First-principles data

Formula & Symmetry & Case & Method & Remark & Result \\
\hline
SnInAu & C2/m, no. 12 & - & hybrid DFT (HSE06) & - & density of states within about 0.2 eV of the Fermi level 0.406 states/eV per atom \\
IrFeYSi$_2$ & I-4m2, no. 119 & - & DFT (PBEsol) & - & density of states within about 0.2 eV of the Fermi level 0.465 states/eV per atom; shear modulus (Hill average) 100.2 GPa; Young's modulus (Hill average) 251.9 GPa; elastic constant C11 294.7 GPa; elastic constant C12 119.0 GPa; elastic constant C13 111.0 GPa \\
CrMn$_7$ & I4/mmm, no. 139 & - & DFT (r2SCAN) & doubtful & density of states within about 0.2 eV of the Fermi level 0.418 states/eV per atom; spin polarisation near the Fermi level 97.47 %; shear modulus (Hill average) 98.57 GPa; Young's modulus (Hill average) 232.9 GPa; elastic constant C11 263.5 GPa; elastic constant C12 30.41 GPa \\
Mo & Fm-3m & - & rSCAN & - & density of states within about 0.2 eV of the Fermi level 1.206 states/eV per atom; mean Fermi velocity 5.606 10⁵ m/s \\
ordered TiS$_{1.5}$Te$_{0.5}$ & P3m1, no. 156 & P = 4 GPa & r²SCAN+rVV10 & - & density of states within about 0.2 eV of the Fermi level 0.313 states/eV per atom \\
Ru$_2$LaBaO$_6$ & P4/mmm, no. 123 & - & DFT (PBEsol) & - & density of states within about 0.2 eV of the Fermi level 0.669 states/eV per atom; spin polarisation near the Fermi level -12.53 %; largest spin moment on one atom 0.682 μB \\
ordered CdTe$_{0.75}$S$_{0.25}$ & Pm-3m, no. 221 & - & DFT (LDA) & - & density of states within about 0.2 eV of the Fermi level 0.482 states/eV per atom \\
CoNb6 & I4/mmm & +1.5% uniaxial strain along [001] & DFT (PBEsol) & - & density of states within about 0.2 eV of the Fermi level 1.074 states/eV per atom; energy relative to the unstrained cell 2.136 meV/atom; uniaxial stress, positive in tension 2.854 GPa \\
Mo$_5$Ru$_4$Nb & P4/mmm, no. 123 & - & rSCAN & - & density of states within about 0.2 eV of the Fermi level 1.185 states/eV per atom \\
Ge$_5$Si$_4$C & Imm2, no. 44 & (001) in-plane biaxial strain of +3%, no out-of-plane cell relaxation & GFN1-xTB (tight binding) & - & density of states within about 0.2 eV of the Fermi level 0.060 states/eV per atom \\
CaPdAl2Ge & I4mm & - & GAM & - & density of states within about 0.2 eV of the Fermi level 0.224 states/eV per atom \\
Ga$_2$In & I4/mmm, no. 139 & +1% [100] uniaxial strain & HSEsol & doubtful: the k-mesh, or the interpolation on it, may be too coarse & density of states within about 0.2 eV of the Fermi level 0.305 states/eV per atom; mean Fermi velocity 13.42 10⁵ m/s \\